First-principles data

compound; symmetry; system; theory; result
GeSb2SeTe3; -; sheet; PBE0@PBE; theoretical band gap 0.99 eV
PtPd2NiSi4; Pm, #6; (001)-plane biaxial strain: +1%; MACE-MPA-0 (machine-learned potential); "energy relative to the unstrained cell 1.820 meV/atom; mean in-plane stress, positive in tension 2.023 GPa"